Computed values

With DFT-HSE06, we obtain for the (001) facet of Ba₂SnBi₂ intermetallic (Immm) (5.1 Å film) a WF of 1.9 eV. Calculations on a (100) film of dihafnium silicide (about 10 Å thick, with Ti for the outermost Hf) with DFT-PBEsol yield a WF of 3.2 eV. Calculations on the (010) facet of Zr₂N₂O (C2/m) (4.3 Å film) with HSE12s yield a theoretical direct band gap of 3.570 eV. Calculations on the (110) facet of SnSTe (Imma) (11.1 Å film) with DFT-r2SCAN (remark: doubtful: this method may have relaxed the cell to another structure than the given one) yield a specific surface energy of 0.2 J/m². Calculations on a lanthanum-on-scandium substitution (next to 10 Cu and 8 Ni) in Sc₂Ni₅Cu₅ intermetallic (Pmmm) (1 in 4) with r²SCAN+SOC yield a density of electronic states g(E) within roughly 0.4 eV on either side of the Fermi level of 0.654 states/eV per atom. With SevenNet-0 (machine-learned potential), we obtain for Hf₃Ir₃Co₃Al₂In (Imm2) an arithmetic mean of the Voigt and Reuss shear moduli of 22.88 GPa, a modulus of elasticity (Hill average) of 65.94 GPa, a Γ-point frequency of the computational cell's topmost phonon branch of 248.8 cm-1, an alloy formation enthalpy from the F-43m parent compounds HfIrCoAl and HfIrCoIn of -3.346 meV atom⁻¹, a Poisson's ratio (Hill) of 0.441 and an aggregate compressional wave velocity V_P of 4.071 km/s. With BEEF-vdW, we obtain for Sr2HgAsSb (Cmc21) (remark: doubtful: it includes the strain energy of another functional's geometry) a formation energy of -0.8 eV atom⁻¹. With DFT-HSE06, we obtain for an iridium-on-palladium substitution in merenskyite (palladium ditelluride) (1 in 9) a density of electronic states g(E) within roughly 0.4 eV on either side of the Fermi level of 0.331 states/eV per atom. Calculations on La₁₄AlSn intermetallic (P4/mmm) with DFT-r2SCAN yield a lattice parameter along the a axis of 7.198 Å and a lattice parameter c of 10.55 Å. Calculations on the neutral gold vacancy in Au₃Ag intermetallic (P6₃/mmc) (24-atom cell, Ag-rich) with TM yield a defect formation energy of 1.1 eV. With DFT-HSE06, we obtain for the (110) facet of IrPtNi₃Al₅ intermetallic (P4mm) (8.2 Å film) a WF of 4.9 eV. With DFT-HSE06, we obtain for a (001) film of HfTaSi (about 7 Å thick (on the ordered crystal's own axes), with Nb for the outermost Hf) a theoretical band-gap energy of 0.0 eV. With DFT-r2SCAN, we obtain for a cobalt-on-palladium substitution in TiPd intermetallic (P4/mmm) (1 in 16) a density of electronic states g(E) within roughly 0.4 eV on either side of the Fermi level of 1.139 states/eV per atom. Calculations on Cd₂OS (I-42d) with DFT-HSE06 yield a theoretical band-gap energy of 1.3 eV. With DFT-r2SCAN, we obtain for the (11-20) facet of elemental ruthenium (R-3m) (6.7 Å film) a density of electronic states g(E) within roughly 0.2 eV on either side of the Fermi level of 1.223 states/eV per atom. Calculations on the (001) surface of YGe (I41/amd) (10.6 Å film) with r²SCAN+rVV10 (remark: doubtful: it includes the strain energy of another functional's geometry) yield a specific surface energy of 1.1 J/m². With rev-vdW-DF2, we obtain for Zr₄PtGa intermetallic (I422) (remark: doubtful: it includes the strain energy of another functional's geometry) a formation energy of -0.6 eV atom⁻¹. Calculations on a platinum-on-iron substitution (12-fold site) in epsilon-Fe₅Al₈ (1 in 10) with r²SCAN+rVV10 (remark: doubtful: it includes the strain energy of another functional's geometry) yield a substitution energy E_sub of -1.1 eV. With GFN1-xTB (tight binding), we obtain for the indium gallium arsenide InGa₃As₄ (Amm2) an alloy formation enthalpy from the P42/mnm parent compounds InAs and GaAs of -126.4 meV atom⁻¹. With DFT-PBEsol, we obtain for the (110) facet of potassium sodium zinc oxide KNaZnO₂ (C2/c) (9.7 Å film) a specific surface energy of 0.6 J/m². With DFT-r2SCAN, we obtain for a neutral C interstitial in Y6In2CO (Fm-3m) (30-atom cell) a largest atomic shift in the host crystal of 0.086 Å. Calculations on the neutral palladium vacancy in potassium palladium oxide K₂PdO₂ (Cmc2₁) (30-atom cell, from the pure elements) with DFT-PBEsol yield a defect formation energy of 2.0 eV. With DFT-PBEsol, we obtain for the (11-20) surface of Ru2Ir2Co (R3m) (9.3 Å film) a specific surface energy of 3.2 J/m². With DFT-r2SCAN, we obtain for the hafnium zirconium tungsten nitride HfZr₂W₃N₆ (P3) a density of electronic states g(E) within roughly 0.4 eV on either side of the Fermi level of 0.160 states/eV per atom and an alloy formation enthalpy from the P-6 parent compounds HfWN₂ and ZrWN₂ of -0.333 meV atom⁻¹. Calculations on the neutral copper vacancy in Pt₃Cu₂Al₁₀ intermetallic (C2/m) (45-atom cell) with DFT-HSE06 yield a density of electronic states g(E) within roughly 0.4 eV on either side of the Fermi level of 0.308 states/eV per atom. Calculations on a chlorine-on-selenium substitution (site 1 of 3) in La₈Ge₃Se₅ (R-3m) (1 in 10) with DFT (LDA) yield a density of electronic states g(E) within roughly 0.4 eV on either side of the Fermi level of 0.331 states/eV per atom. Calculations on the (110) facet of nickel indium antimonide Ni₄InSb (Cmcm) (10.9 Å film) with DFT-r2SCAN yield a WF of 4.4 eV. With MS-B86bl, we obtain for the (100) facet of V₂Pd₃ intermetallic (Cmcm) (13.5 Å film) a density of electronic states g(E) within roughly 0.2 eV on either side of the Fermi level of 0.864 states/eV per atom, a spin polarization ratio near the Fermi energy of 25.68 % and a max. atomic spin moment m_s of 1.670 μ_B. With r²SCAN+SOC, we obtain for a lead-on-silver substitution in Sr₃CaAg₄ intermetallic (P4/mmm) (1 in 16) a density of electronic states g(E) within roughly 0.4 eV on either side of the Fermi level of 0.630 states/eV per atom. Calculations on Sr₂Ag₂Ga intermetallic (C2/c) with r²SCAN+SOC (remark: doubtful: it includes the strain energy of another functional's geometry) yield a formation energy of -0.3 eV atom⁻¹. Calculations on the (100) facet of Fr₂VOF₅ (I4mm) (12.7 Å film) with DFT-HSE06 yield a valence band maximum below the vacuum level of 8.7 eV. With DFT-HSE06, we obtain for a (101) film of LaYAu₄ intermetallic (about 10 Å thick, with Pd for the outermost Au) a density of electronic states g(E) within roughly 0.2 eV on either side of the Fermi level of 0.412 states/eV per atom.